wurtzite AlN (space group P63mc), Ge on Al's site next to a vacancy of N, in its lowest form at each charge by r2SCAN meta-GGA (remark: not checked against measurements) → lowest principal value of the force dipole tensor at defect charge q = +1, Fermi level at the top of the valence band (positive when it dilates the crystal) -4.7 eV, intermediate principal value of the elastic dipole tensor (positive = expansive) for charge state +1, Fermi level at the VBM 0.8 eV, largest principal elastic dipole component, q = +1, Fermi level referenced to and set at the VBM (positive sign for lattice dilation) 7.7 eV
ε-CoSi, Al_{Si} defect by RPBE (remark: not checked against measurements) → lowest principal elastic dipole moment (positive sign: defect expands the lattice) 2.4 eV, median of the three elastic dipole tensor eigenvalues (positive when the crystal tends to expand) 2.4 eV, largest eigenvalue of the defect force-dipole tensor (positive when the defect expands the lattice) 5.1 eV
monoclinic HfO2 (space group P21/c), C on O's site next to C on O's site, in its lowest form at each charge by r2SCAN meta-GGA (remark: not checked against measurements) → lowest principal value of the force dipole tensor at defect charge q = +2, Fermi level at the top of the valence band (positive when it dilates the crystal) 1.9 eV, intermediate principal value of the elastic dipole tensor (positive = expansive) for charge state +2, Fermi level at the VBM 2.3 eV, largest principal elastic dipole component, q = +2, Fermi level referenced to and set at the VBM (positive sign for lattice dilation) 9.7 eV
cubic In2O3, Be_{i} defect, at the global minimum of its migration energy profile by r2SCAN meta-GGA (remark: a rival form or path lies close; not checked against measurements) → lowest principal value of the force dipole tensor at defect charge q = +2, Fermi level at the top of the valence band (positive when it dilates the crystal) 10.6 eV, intermediate principal value of the elastic dipole tensor (positive = expansive) for charge state +2, Fermi level at the VBM 11.1 eV, largest principal elastic dipole component, q = +2, Fermi level referenced to and set at the VBM (positive sign for lattice dilation) 15.1 eV
rutile GeO2 (space group P42/mnm), vacancy of Ge next to interstitial H, in its lowest form at each charge by r2SCAN meta-GGA (remark: not checked against measurements) → lowest principal value of the force dipole tensor at defect charge q = -3, Fermi level at the top of the valence band (positive when it dilates the crystal) 3.8 eV, intermediate principal value of the elastic dipole tensor (positive = expansive) for charge state -3, Fermi level at the VBM 11.7 eV, largest principal elastic dipole component, q = -3, Fermi level referenced to and set at the VBM (positive sign for lattice dilation) 14.0 eV
tetragonal rutile O2Sn, Hf_{Sn} defect, ground-state configuration in each charge state by DD-r2SCAN (remark: not checked against measurements) → minimum principal component of the elastic dipole tensor for q = 0 (positive = expansive) 2.3 eV, intermediate eigenvalue of the elastic dipole tensor in charge state 0 (positive for lattice expansion) 3.7 eV, P1 in the 0 charge state (elastic dipole principal values ordered P1 ≥ P2 ≥ P3, positive for dilatation of the crystal) 3.7 eV
Si, Ti_{i} defect, at the global minimum of its migration energy profile by DFT (PBEsol) (remark: the same calculation in r2SCAN missed its lab check) → minimum principal component of the elastic dipole tensor for q = 0 (positive = expansive) 1.9 eV, intermediate eigenvalue of the elastic dipole tensor in charge state 0 (positive for lattice expansion) 1.9 eV, P1 in the 0 charge state (elastic dipole principal values ordered P1 ≥ P2 ≥ P3, positive for dilatation of the crystal) 2.2 eV
monoclinic ZrO2 (space group P21/c), interstitial Hf, in the lowest form on its migration path by r2SCAN meta-GGA (remark: a rival form or path lies close; not checked against measurements) → lowest principal value of the force dipole tensor at defect charge q = +4, Fermi level at the top of the valence band (positive when it dilates the crystal) 13.0 eV, intermediate principal value of the elastic dipole tensor (positive = expansive) for charge state +4, Fermi level at the VBM 27.4 eV, largest principal elastic dipole component, q = +4, Fermi level referenced to and set at the VBM (positive sign for lattice dilation) 31.5 eV
HfZrO4 (space group Pc), vacancy of Hf, an ordered alloy, in its lowest form at each charge by r2SCAN meta-GGA (remark: not checked against measurements) → lowest principal value of the force dipole tensor at defect charge q = -2, Fermi level at the top of the valence band (positive when it dilates the crystal) -3.2 eV, intermediate principal value of the elastic dipole tensor (positive = expansive) for charge state -2, Fermi level at the VBM 8.5 eV, largest principal elastic dipole component, q = -2, Fermi level referenced to and set at the VBM (positive sign for lattice dilation) 17.2 eV
4H-CSi, S_{Si} defect, ground-state configuration in each charge state by DD-r2SCAN (remark: the same atoms are lower as another defect; not checked against measurements) → lowest principal value of the force dipole tensor at defect charge q = +1, Fermi level at the top of the valence band (positive when it dilates the crystal) -5.5 eV, intermediate principal value of the elastic dipole tensor (positive = expansive) for charge state +1, Fermi level at the VBM 0.6 eV, largest principal elastic dipole component, q = +1, Fermi level referenced to and set at the VBM (positive sign for lattice dilation) 13.0 eV
tetragonal MoSi2, W_{Mo} defect by r2SCAN meta-GGA (remark: not checked against measurements) → lowest principal elastic dipole moment (positive sign: defect expands the lattice) -0.1 eV, median of the three elastic dipole tensor eigenvalues (positive when the crystal tends to expand) 0.4 eV, largest eigenvalue of the defect force-dipole tensor (positive when the defect expands the lattice) 0.4 eV
GaN, nearest-neighbor Ge_{Ga}–O_{N} pair, ground-state configuration in each charge state by DD-r2SCAN (remark: not checked against measurements) → minimum principal component of the elastic dipole tensor for q = 0 (positive = expansive) 1.2 eV, intermediate eigenvalue of the elastic dipole tensor in charge state 0 (positive for lattice expansion) 2.3 eV, P1 in the 0 charge state (elastic dipole principal values ordered P1 ≥ P2 ≥ P3, positive for dilatation of the crystal) 13.6 eV
A-La2O3, nearest-neighbor H_{i}–O_{i} pair, ground-state configuration in each charge state by HSE06 hybrid DFT (remark: not checked against measurements) → lowest principal value of the force dipole tensor at defect charge q = +1, Fermi level at the top of the valence band (positive when it dilates the crystal) 9.2 eV, intermediate principal value of the elastic dipole tensor (positive = expansive) for charge state +1, Fermi level at the VBM 16.1 eV, largest principal elastic dipole component, q = +1, Fermi level referenced to and set at the VBM (positive sign for lattice dilation) 21.9 eV
NTi, Ni_{Ti} defect by DFT (PBEsol) (remark: not checked against measurements) → lowest principal elastic dipole moment (positive sign: defect expands the lattice) 0.4 eV, median of the three elastic dipole tensor eigenvalues (positive when the crystal tends to expand) 0.4 eV, largest eigenvalue of the defect force-dipole tensor (positive when the defect expands the lattice) 3.4 eV
Ru, Y_{Ru} defect by RPBE (remark: the same calculation in PBEsol missed its lab check) → lowest principal elastic dipole moment (positive sign: defect expands the lattice) 17.3 eV, median of the three elastic dipole tensor eigenvalues (positive when the crystal tends to expand) 17.3 eV, largest eigenvalue of the defect force-dipole tensor (positive when the defect expands the lattice) 23.8 eV
C54 Si2Ti, In_{Si} defect by RPBE (remark: not checked against measurements) → lowest principal elastic dipole moment (positive sign: defect expands the lattice) 8.2 eV, median of the three elastic dipole tensor eigenvalues (positive when the crystal tends to expand) 10.4 eV, largest eigenvalue of the defect force-dipole tensor (positive when the defect expands the lattice) 11.6 eV
khatyrkite (Al2Cu), Mg_{Al} defect by DFT (PBEsol) (remark: not checked against measurements) → lowest principal elastic dipole moment (positive sign: defect expands the lattice) 1.8 eV, median of the three elastic dipole tensor eigenvalues (positive when the crystal tends to expand) 2.2 eV, largest eigenvalue of the defect force-dipole tensor (positive when the defect expands the lattice) 3.6 eV
β-Ga2O3, Li_{Ga} defect, ground-state configuration in each charge state by DD-r2SCAN (remark: the supercell may bias an open shell's anisotropy; not checked against measurements) → minimum principal component of the elastic dipole tensor for q = 0 (positive = expansive) 1.3 eV, intermediate eigenvalue of the elastic dipole tensor in charge state 0 (positive for lattice expansion) 2.3 eV, P1 in the 0 charge state (elastic dipole principal values ordered P1 ≥ P2 ≥ P3, positive for dilatation of the crystal) 5.1 eV
β-Si3N4 (space group P63/m), B on Si's site next to O on N's site, in its lowest form at each charge by DD-r2SCAN (remark: the pair may not be bound; not checked against measurements) → lowest principal value of the force dipole tensor at defect charge q = -2, Fermi level at the top of the valence band (positive when it dilates the crystal) -17.8 eV, intermediate principal value of the elastic dipole tensor (positive = expansive) for charge state -2, Fermi level at the VBM -12.8 eV, largest principal elastic dipole component, q = -2, Fermi level referenced to and set at the VBM (positive sign for lattice dilation) 8.2 eV
C-type O3Y2, nearest-neighbor N_{O}–V_{O} pair, ground-state configuration in each charge state by DD-r2SCAN (remark: the supercell may bias an open shell's anisotropy; not checked against measurements) → minimum principal component of the elastic dipole tensor for q = 0 (positive = expansive) 1.6 eV, intermediate eigenvalue of the elastic dipole tensor in charge state 0 (positive for lattice expansion) 3.0 eV, P1 in the 0 charge state (elastic dipole principal values ordered P1 ≥ P2 ≥ P3, positive for dilatation of the crystal) 6.1 eV
OZn, nearest-neighbor Cu_{Zn}–Li_{i} pair, ground-state configuration in each charge state by r2SCAN meta-GGA (remark: not checked against measurements) → minimum principal component of the elastic dipole tensor for q = 0 (positive = expansive) 6.2 eV, intermediate eigenvalue of the elastic dipole tensor in charge state 0 (positive for lattice expansion) 6.4 eV, P1 in the 0 charge state (elastic dipole principal values ordered P1 ≥ P2 ≥ P3, positive for dilatation of the crystal) 10.1 eV
theta-Al2O3, nearest-neighbor Si_{Al}–V_{O} pair, ground-state configuration in each charge state by HSE06 hybrid DFT (remark: not checked against measurements) → lowest principal value of the force dipole tensor at defect charge q = -1, Fermi level at the top of the valence band (positive when it dilates the crystal) -9.9 eV, intermediate principal value of the elastic dipole tensor (positive = expansive) for charge state -1, Fermi level at the VBM 0.2 eV, largest principal elastic dipole component, q = -1, Fermi level referenced to and set at the VBM (positive sign for lattice dilation) 9.0 eV
α-quartz SiO2 (space group P3221), vacancy of Si next to interstitial Li, in its lowest form at each charge by DD-r2SCAN (remark: the supercell may bias an open shell's anisotropy; not checked against measurements) → lowest principal value of the force dipole tensor at defect charge q = -2, Fermi level at the top of the valence band (positive when it dilates the crystal) -6.6 eV, intermediate principal value of the elastic dipole tensor (positive = expansive) for charge state -2, Fermi level at the VBM 3.6 eV, largest principal elastic dipole component, q = -2, Fermi level referenced to and set at the VBM (positive sign for lattice dilation) 9.3 eV
Al, nearest-neighbor W_{Al}–V_{Al} pair, at the global minimum of its migration energy profile by DFT (PBEsol) (remark: this method missed its lab check) → lowest principal elastic dipole moment (positive sign: defect expands the lattice) -6.3 eV, median of the three elastic dipole tensor eigenvalues (positive when the crystal tends to expand) -5.3 eV, largest eigenvalue of the defect force-dipole tensor (positive when the defect expands the lattice) -5.3 eV
alpha-Ti (space group P63/mmc), Si on Ti's site next to a vacancy of Ti, in the lowest form on its migration path by RPBE (remark: a rival form or path lies close; the same calculation in PBEsol missed its lab check) → lowest principal elastic dipole moment (positive sign: defect expands the lattice) -11.8 eV, median of the three elastic dipole tensor eigenvalues (positive when the crystal tends to expand) -9.5 eV, largest eigenvalue of the defect force-dipole tensor (positive when the defect expands the lattice) -6.6 eV
hcp Co (space group P63/mmc), Nb on Co's site by RPBE (remark: this method missed its lab check) → lowest principal elastic dipole moment (positive sign: defect expands the lattice) 7.2 eV, median of the three elastic dipole tensor eigenvalues (positive when the crystal tends to expand) 7.3 eV, largest eigenvalue of the defect force-dipole tensor (positive when the defect expands the lattice) 7.3 eV
Nb, N_{i} defect, at the global minimum of its migration energy profile by DFT (PBEsol) (remark: this method missed its lab check) → lowest principal elastic dipole moment (positive sign: defect expands the lattice) 6.0 eV, median of the three elastic dipole tensor eigenvalues (positive when the crystal tends to expand) 6.0 eV, largest eigenvalue of the defect force-dipole tensor (positive when the defect expands the lattice) 14.4 eV
MgO, P_{O} defect, ground-state configuration in each charge state by r2SCAN meta-GGA (remark: the supercell may bias an open shell's anisotropy; not checked against measurements) → minimum principal component of the elastic dipole tensor for q = 0 (positive = expansive) 16.3 eV, intermediate eigenvalue of the elastic dipole tensor in charge state 0 (positive for lattice expansion) 24.4 eV, P1 in the 0 charge state (elastic dipole principal values ordered P1 ≥ P2 ≥ P3, positive for dilatation of the crystal) 24.4 eV
zinc-blende GeSi (space group #216), nearest-neighbor B_{Ge}–P_{Ge} pair, chemically ordered alloy, most stable configuration at every charge state by DD-r2SCAN (remark: not checked against measurements) → minimum principal component of the elastic dipole tensor for q = 0 (positive = expansive) -14.9 eV, intermediate eigenvalue of the elastic dipole tensor in charge state 0 (positive for lattice expansion) -14.7 eV, P1 in the 0 charge state (elastic dipole principal values ordered P1 ≥ P2 ≥ P3, positive for dilatation of the crystal) -14.3 eV